compound, symmetry, case, functional, remark, ionization potential [eV]
Al1 In2 N1 P2(010) surface, No. 44, film thickness 9.8 Å, PBEsol, -, 4.54
In4GaAs3Sb2, R3m, "(11-20) surface, 4.4 Å film", r2SCAN, -, 5.24
Bi5SbSe3Te6, Cm, "sheet, 1 layer", SCAN+rVV10, doubtful, 5.58
Al1 F6 Na1 Tl2(110) surface, No. 225, film thickness 11.7 Å, HSEsol+SOC, -, 7.54
Ge3 N4, -, "(0001)-oriented slab, thickness t ≈ 8 Å", BLYP, -, 5.80
Ag2 Ge1 K2 Se4(010) surface, No. 70, film thickness 6.8 Å, r2SCAN, -, 5.09
K1 O3 Ta1(001) surface, No. 15, film thickness 10.5 Å, PBEsol, -, 6.17
Bi2Sb2STe5, Cm, "sheet, 1 layer", rev-vdW-DF2, -, 5.28
Cd2 Hg1 Te3, -, "(010)-oriented slab, t_film ≈ 14 Å, surface ∥ parent {110}_cubic, outermost Te → Se", r2SCAN, -, 5.38
Ge1 Te4 Zn2(101) surface, No. 121, film thickness 16.0 Å, WC, -, 5.07
Cl1 Sb1 Se1, No. 156, "atomically thin sheet, layer count 2", LDA, doubtful, 5.18
Mn1 N3 Sr1 Zr1, -, "(110)-oriented slab, thickness: approx. 9 Å, indexing: ordered cell, substitution: Pb for outermost Sr", HSE06, doubtful, 3.36
Hf3 S2 Se1 Te3, -, "neutral vacant S site in a sheet, 36 atoms/cell", HSE12, "doubtful: the k-mesh, or the interpolation on it, may be too coarse", 4.56
Ca2BiSb, R3m, "(11-20) surface, 4.9 Å film", r2SCAN+SOC, -, 3.80
Ag2 Ge1 S2 Te1(100) surface, No. 44, film thickness 6.2 Å, PBEsol, -, 5.21
O3 Si1 Zn1(11-20) surface, No. 160, film thickness 9.4 Å, HSE06, -, 7.98